Simulation summary

With HSE, we obtain for Mg2HfZrN4 (space group No. 10) a lattice constant a of 5.435 Å, a lattice constant b of 3.193 Å, a lattice constant c of 5.530 Å, a density of 6.886 g/cm³, a mean distance to the nearest neighbour of 2.221 Å and a β of the conventional cell of 109.8 °.

With GGA-PBEsol, we obtain for SrLuCuS3 (space group No. 63) an elastic Debye temperature of 251.1 K.

As measured, unstrained Ca3N2 (α, anti-bixbyite, Ia-3) has a band gap of 1.55 eV. Calculations on Ca3N2 (space group No. 164) (-1.2% biaxial strain in the (10-10) plane) with evGW@r²SCAN yield a calculated band gap of 3.1 eV.

Calculations on Mg3HgSe4 (space group Cmmm) with GGA-PBEsol yield a formation energy of -0.9 eV/atom.

With rVV10, we obtain for MgV2I6 (space group No. 12) a bulk modulus of 22 GPa.

With r²SCAN, we obtain for V3SnC2 (space group No. 194) (on the lattice of V3AlC2) a calculated band gap of 0.0 eV.

With PBEsol+DMFT, we obtain for TiPtCuIn (space group No. 216) a largest lasting moment of a d shell in the paramagnet of 0.146 μB, a largest instantaneous moment of a d shell of 1.622 μB and a mass enhancement of the quasiparticles of 1.141.

With HSE06+D3(BJ), we obtain for ZrSn2S5Se (space group No. 156) a calculated band gap of 1.3 eV.

Calculations on ZrPdGa (space group No. 187) (on the lattice of NbPdGa) with r²SCAN yield a mean Fermi velocity of 5.443 10⁵ m/s, a Drude plasma energy (mean over directions) of 5.406 eV, a Drude plasma energy (in the basal plane) of 3.582 eV, a Drude plasma energy (along c) of 7.875 eV, a resistivity times mean free path, ρλ (mean over directions) of 10.18 10⁻¹⁶ Ω m² and a resistivity times mean free path, ρλ (in the basal plane) of 21.68 10⁻¹⁶ Ω m².

Calculations on Ta2Zr4C3 (space group No. 156) with r²SCAN yield a density of states within about 0.2 eV of the Fermi level of 0.900 states/eV per atom.

With N12, we obtain for CdHgSeTe (space group No. 6) (+1.6% uniaxial strain along [001]) a lowest optical phonon at the zone centre (negative if imaginary) of 24.24 cm⁻¹.

Calculations on Hg3PbS4 (space group No. 215) with N12-SX yield an electron effective mass of 0.44 m_e.

Calculations on CdPbGePAs (space group No. 1) with LDA yield a density of states within about 0.4 eV of the Fermi level of 0.147 states/eV per atom.

Calculations on SnSi6C7 (space group R3m) with GGA-PBEsol yield a static dielectric constant of 11.

With PET-OMat-S (machine-learned potential), we obtain for Mg2ZnC3N6 (space group No. 12) a formation energy of -0.5 eV/atom.

With PBEsol+D3, we obtain for 3C-SiC (+1.5% biaxial strain in the (110) plane) an energy relative to the unstrained cell of 8.125 meV/atom and a mean in-plane stress, positive in tension of 8.098 GPa.